Task: estimate the r2SCAN+rVV10 result for In3 Se4 Y1 (space group R-3m).
Answer: rms displacement along one axis at 0 K (Y) 0.041 Å, rms displacement along one axis at 0 K (In) 0.052 Å and rms displacement along one axis at 0 K (Se) 0.047 Å

Q: What does r2SCAN+rVV10 give for Ga2 Hg1 Se2 (space group R-3m) (remark: At 298 K the displacement of Hg is too large for harmonic theory to hold)?
A: The rms displacement along one axis at 0 K (Hg) is 0.073 Å, the rms displacement along one axis at 0 K (Ga) is 0.046 Å and the rms displacement along one axis at 0 K (Se) is 0.045 Å.

Q: What does r2SCAN meta-GGA give for RuS2 (space group Pnnm)?
A: The rms displacement along one axis at 0 K (Ru) is 0.029 Å and the rms displacement along one axis at 0 K (S) is 0.041 Å.

Task: estimate the r2SCAN meta-GGA result for rhombohedral YOF (space group R-3m).
Answer: rms displacement along one axis at 0 K (Y) 0.034 Å, rms displacement along one axis at 0 K (O) 0.053 Å and rms displacement along one axis at 0 K (F) 0.059 Å

Q: What does r2SCAN+U give for Sr3CoScO6 (space group R-3c)?
A: The rms displacement along one axis at 0 K (Sr) is 0.037 Å, the rms displacement along one axis at 0 K (Co) is 0.034 Å, the rms displacement along one axis at 0 K (Sc) is 0.038 Å and the rms displacement along one axis at 0 K (O) is 0.055 Å.

Task: estimate the r2SCAN meta-GGA result for Ba3 O3 S4 V2 (space group P6_3).
Answer: rms displacement along one axis at 0 K (Ba) 0.041 Å, rms displacement along one axis at 0 K (V) 0.043 Å, rms displacement along one axis at 0 K (O) 0.065 Å and rms displacement along one axis at 0 K (S) 0.056 Å

Q: What does r2SCAN meta-GGA give for Cd1 N3 O6 Rb1 (space group R3)?
A: The rms displacement along one axis at 0 K (Rb) is 0.056 Å, the rms displacement along one axis at 0 K (Cd) is 0.042 Å, the rms displacement along one axis at 0 K (N) is 0.066 Å and the rms displacement along one axis at 0 K (O) is 0.078 Å.

Q: What does r2SCAN+rVV10 give for Ba1 Ca1 Sb2 Zn1 (space group Cmc2_1)?
A: The rms displacement along one axis at 0 K (Ba) is 0.043 Å, the rms displacement along one axis at 0 K (Ca) is 0.053 Å, the rms displacement along one axis at 0 K (Zn) is 0.051 Å and the rms displacement along one axis at 0 K (Sb) is 0.039 Å.

Q: What does r2SCAN meta-GGA give for K1 Nd1 O8 S2 (space group P-1)?
A: The rms displacement along one axis at 0 K (K) is 0.061 Å, the rms displacement along one axis at 0 K (Nd) is 0.037 Å, the rms displacement along one axis at 0 K (S) is 0.042 Å and the rms displacement along one axis at 0 K (O) is 0.063 Å.

Task: estimate the r2SCAN meta-GGA result for CuAsTe (space group Pnma).
Answer: rms displacement along one axis at 0 K (Cu) 0.049 Å, rms displacement along one axis at 0 K (As) 0.044 Å and rms displacement along one axis at 0 K (Te) 0.039 Å

Q: What does r2SCAN meta-GGA give for Sr3Al3N5 (space group P-1)?
A: The rms displacement along one axis at 0 K (Sr) is 0.041 Å, the rms displacement along one axis at 0 K (Al) is 0.043 Å and the rms displacement along one axis at 0 K (N) is 0.056 Å.

Task: estimate the r2SCAN meta-GGA result for K3 O13 Si2 Ta3 (space group P-62m).
Answer: rms displacement along one axis at 0 K (K) 0.061 Å, rms displacement along one axis at 0 K (Ta) 0.028 Å, rms displacement along one axis at 0 K (Si) 0.039 Å and rms displacement along one axis at 0 K (O) 0.059 Å

Q: What does r2SCAN+rVV10 give for Ba2ZnSb2 (space group Cmc21)?
A: The rms displacement along one axis at 0 K (Ba) is 0.042 Å, the rms displacement along one axis at 0 K (Zn) is 0.055 Å and the rms displacement along one axis at 0 K (Sb) is 0.041 Å.

Q: What does r2SCAN meta-GGA give for Mg1 O6 P2 (space group C2/c)?
A: The rms displacement along one axis at 0 K (Mg) is 0.051 Å, the rms displacement along one axis at 0 K (P) is 0.040 Å and the rms displacement along one axis at 0 K (O) is 0.059 Å.

Q: What does r2SCAN meta-GGA give for Hf1 O2 (space group Pbca)?
A: The rms displacement along one axis at 0 K (Hf) is 0.026 Å and the rms displacement along one axis at 0 K (O) is 0.052 Å.

Q: What does r2SCAN meta-GGA give for O8 Sc1 Si2 Ta1 (space group I-4m2)?
A: The rms displacement along one axis at 0 K (Sc) is 0.038 Å, the rms displacement along one axis at 0 K (Ta) is 0.025 Å, the rms displacement along one axis at 0 K (Si) is 0.038 Å and the rms displacement along one axis at 0 K (O) is 0.053 Å.